perovskite phase of SrTiO3, (110) film at +1% biaxial strain, space group Cc, pseudocubic axes a ≤ b / r2SCAN+rVV10 (remark: not checked against measurements; its symmetry isn't settled; omits the quantum motion that keeps real SrTiO3 non-polar) / polar displacement parallel to a averaged over titanium sites 0.027 Å / average Ti polar off-centering along b 0.027 Å / mean polar off-centring of titanium along the c axis 0.091 Å
Y/Ta co-substituted anatase TiO2 with 1 Y and 1 Ta on the Ti sublattice per 8 f.u., lowest arrangement found, stress-free, space group P1, the ideal anatase cell's axes a ≤ b / DFT-PBEsol (remark: not checked against measurements; includes local shifts around the defects) / polar displacement parallel to a averaged over titanium sites 0.005 Å / average Ti polar off-centering along b 0.019 Å / mean polar off-centring of titanium along the c axis 0.057 Å
periodic stack of TiO2 and ZrO2 (100) layers sharing one rutile lattice, 2 and 1 cation planes in turn, stress-free, space group Pnn2, the ideal rutile cell's axes / r2SCAN+rVV10 (remark: not checked against measurements; the rutile cell can't hold a distortion that may lower it; undoped rutile TiO2 comes out much too soft) / polar displacement parallel to a averaged over titanium sites 0.000 Å / average Ti polar off-centering along b 0.000 Å / mean polar off-centring of titanium along the c axis 0.165 Å
rutile TiO2 with 4 Hf for Ti in 8 formula units, one quasi-random cell, stress-free, space group Cm, the ideal rutile cell's axes a ≤ b / DFT-PBEsol (remark: not checked against measurements; undoped rutile TiO2 comes out much too soft; includes local shifts around the defects) / polar displacement parallel to a averaged over titanium sites 0.071 Å / average Ti polar off-centering along b 0.071 Å / mean polar off-centring of titanium along the c axis 0.015 Å
rutile TiO2 with 2 Al_Ti and 1 V_O per 16-f.u. cell, lowest arrangement found, (101) film strained 50% of the way to the lattice of IrO2, space group Cm, the ideal rutile cell's axes / r2SCAN+rVV10 (remark: not checked against measurements; the rutile cell can't hold a distortion that may lower it; functionals give different space groups; for one orientation of the dopants; undoped rutile TiO2 comes out much too soft; includes local shifts around the defects) / polar displacement parallel to a averaged over titanium sites 0.034 Å / average Ti polar off-centering along b 0.033 Å / mean polar off-centring of titanium along the c axis 0.000 Å
perovskite SrTiO3 with 6 Y for Sr and 6 Al for Ti in 8 formula units, one quasi-random cell, stress-free, space group Pm, pseudocubic axes a ≤ b ≤ c / DFT (LDA) (remark: not checked against measurements; omits the quantum motion that keeps real SrTiO3 non-polar; includes local shifts around the defects) / polar displacement parallel to a averaged over titanium sites 0.000 Å / average Ti polar off-centering along b 0.019 Å / mean polar off-centring of titanium along the c axis 0.010 Å / ionic polarisation using formal charges 1.1 μC cm⁻²
perovskite SrTiO3 with 1 In for Ti and 1 interstitial H in 8 formula units, lowest arrangement found, stress-free, space group P1, pseudocubic axes a ≤ b ≤ c / DFT-PBEsol (remark: not checked against measurements; omits the quantum motion that keeps real SrTiO3 non-polar; includes local shifts around the defects) / polar displacement parallel to a averaged over titanium sites 0.044 Å / average Ti polar off-centering along b 0.005 Å / mean polar off-centring of titanium along the c axis 0.116 Å
perovskite SrTiO3 with 2 Gd for Sr and 1 Sr vacancy in 8 formula units, lowest arrangement found, stress-free, space group Pmm2, pseudocubic axes a ≤ b ≤ c / DFT-PBEsol (remark: not checked against measurements; omits the quantum motion that keeps real SrTiO3 non-polar; includes local shifts around the defects) / polar displacement parallel to a averaged over titanium sites 0.000 Å / average Ti polar off-centering along b 0.000 Å / mean polar off-centring of titanium along the c axis 0.195 Å